{"formula": "gas-phase dissociative ionization e⁻ + AlMe2I → AlMeI⁺ + CH3 + 2 e⁻", "xc": "CCSD(T)//ωB97X-D3(BJ)", "remark": "not checked against measurements", "thermodynamic threshold energy at 0 K [eV]": 10.18}
{"formula": "the gas-phase dissociative electron attachment e⁻ + IrCl3(OH) → IrCl3⁻ + OH", "xc": "ωB97M-V//ωB97X-D3(BJ)", "remark": "not checked against measurements; a ground state's spin is unsure", "thermodynamic threshold energy at 0 K [eV]": -1.17}
{"formula": "gas-phase DEA reaction GeHF3 + e⁻ → GeF3 + H⁻", "xc": "r2SCAN-D4//ωB97X-D3(BJ)", "remark": "not checked against measurements", "thermodynamic threshold energy at 0 K [eV]": 2.78}
{"formula": "F⁺ fragment ion production via e⁻ + VF5 → VF4 + F⁺ + 2e⁻ in the gas phase", "xc": "r2SCAN-D4//ωB97X-D3(BJ)", "remark": "not checked against measurements; a structure keeps a stray imaginary mode", "thermodynamic threshold energy at 0 K [eV]": 20.90}